DFT results

1. bismuth indium fluoride (BiInF6) (R-3), (11-20) surface plane, film thickness 11.7 Å: hybrid DFT (HSE06) theoretical smallest direct gap 5.951 eV
2. magnesium zinc nitride (Mg2ZnN2) (I4/mmm), (110) surface plane, film thickness 6.6 Å: DFT (LDA) theoretical smallest direct gap 1.123 eV
3. (11-20) CsTiO6I surface (P312), film thickness 7.8 Å: DFT (r2SCAN) theoretical smallest direct gap 2.467 eV
4. (010) ZrGeO4 surface (P21/c), film thickness 4.7 Å: DFT (r2SCAN) theoretical smallest direct gap 3.473 eV
5. copper cadmium aluminum telluride (CuCdAlTe3) (Cm), (010) surface plane, film thickness 6.5 Å: hybrid DFT (HSE06) theoretical smallest direct gap 1.707 eV
6. cadmium oxide (CdO) (P63/mmc): sX-LDA theoretical smallest direct gap 1.276 eV; vs observed: CdO (phase not stated): smallest direct gap 2.28 eV (100 K, thermoreflectance)
7. gold gallium telluride (AuGaTe3) (P-1), (010) surface plane, film thickness 6.4 Å: hybrid DFT (HSE06) theoretical smallest direct gap 0.854 eV
8. lithium copper chloride (Li3CuCl4) (R3m): HISS theoretical smallest direct gap 4.404 eV, hole conductivity effective mass (directional harmonic mean) 1.541 m_0
9. (100) In2GaAsSb2 surface (I-4m2), film thickness 6.6 Å: hybrid DFT (HSE06) theoretical smallest direct gap 1.014 eV
10. (11-20) ordered InP0.75As0.25 surface (P3m1), film thickness 6.3 Å: hybrid DFT (HSE06) theoretical smallest direct gap 1.903 eV
11. Rb3AuI2 (I4/mmm), (100) surface, 5.1 Å film: DFT (PBEsol) theoretical smallest direct gap 3.530 eV
12. Rb2TeCl2Br4 (I4/m): HSEsol+SOC theoretical smallest direct gap 2.865 eV, hole conductivity effective mass (directional harmonic mean) 1.331 m_0
13. platinum telluride (PtTe), film with its surfaces parallel to the (101) planes, slab thickness of about 14 Å: hybrid DFT (HSE06) (remark: doubtful) theoretical smallest direct gap 1.042 eV
14. HgZnS2 (Pmc21): DFT (r2SCAN) theoretical smallest direct gap 0.976 eV
15. magnesium zinc oxide (Mg2ZnO3) (Ama2): r²SCAN+D3(BJ)-ATM theoretical smallest direct gap 2.464 eV
16. silver cadmium gallium telluride (AgCdGaTe3) (Cm), (010) surface plane, film thickness 4.4 Å: hybrid DFT (HSE06) theoretical smallest direct gap 2.561 eV
17. yttrium scandium indium nitride (YSc2InN4) (Imma), (110) surface plane, film thickness 11.5 Å: mBEEF theoretical smallest direct gap 1.657 eV
18. Bi2S2Te (R3m): sX-LDA theoretical smallest direct gap 1.001 eV
19. silver sulfide (Ag2S) (P212121), (100) surface plane, film thickness 8.8 Å: HISS theoretical smallest direct gap 2.784 eV; vs observed: bulk Ag2S (P21/c): band gap 1.1 eV
20. (110) MgCN2 surface (I-42d), film thickness 6.3 Å: hybrid DFT (HSE06) theoretical smallest direct gap 5.668 eV
21. SnGe5 (Cmc21), (110) surface, 12.3 Å film, hydrogen-capped: revTPSS theoretical smallest direct gap 0.935 eV
22. TiGa2F8 (C2/m), (010) surface, 6.9 Å film: HISS+SOC theoretical smallest direct gap 5.203 eV
23. ordered Cd0.75Zn0.25S (R3m): hybrid DFT (HSE06) theoretical smallest direct gap 2.218 eV
24. barium magnesium arsenide (BaMg2As2) (I4/mmm), (100) surface plane, film thickness 4.3 Å: hybrid DFT (HSE06) theoretical smallest direct gap 1.777 eV